With HSE06, we obtain for Nb substituting for Al in RuAl2 in I4/mmm (1 in 18) a calculated highest occupied to lowest unoccupied eigenvalue gap of 0.000 eV. With BLYP, we obtain for a molybdenum substitutional on titanium in orthorhombic TiPdSi in Pnma, no. 62 (12.5% Mo-doped) a calculated highest occupied to lowest unoccupied eigenvalue gap of 0.000 eV. Calculations on a neutral tin vacancy defect (next to 1 Ge, 2 Si and 1 Sn) in monoclinic ordered Sn0.3125Ge0.25Si0.4375 in Pm, no. 6 (32-atom supercell) with LDA yield a calculated highest occupied to lowest unoccupied eigenvalue gap of 0.000 eV. Calculations on a neutral Se vacancy (site 2 of 2) in Pb6S2Se3Te in P-3m1 (36-atom cell) with PBEsol yield a calculated highest occupied to lowest unoccupied eigenvalue gap of 0.121 eV.